Q: What does HSE06 hybrid DFT give for the (100) surface of Ti2ZnSn in I4/mmm (6.0 Å film) (remark: doubtful: it includes the strain energy of another functional's geometry)?
A: The surface energy is 1.55 J/m².

Task: estimate the optB88-vdW result for Ir<sub>8</sub>Te<sub>5</sub>S<sub>7</sub> in P1 (remark: doubtful: it includes the strain energy of another functional's geometry).
Answer: mixing enthalpy with respect to Pbcn Ir<sub>2</sub>S<sub>3</sub> and Pbcn Ir<sub>2</sub>Te<sub>3</sub> 164.7 meV/atom

Q: What does r2SCAN meta-GGA give for AlTi<sub>4</sub>N<sub>2</sub>O in Amm2?
A: The density of states N(E) averaged over approximately E<sub>F</sub> ± 0.4 eV is 0.457 states/eV per atom.

Task: estimate the DFT (PBEsol) result for Zr substituting for La in MgLaIr2Ge2 in P-3m1 (1 in 6) (remark: doubtful).
Answer: substitution energy 2.87 eV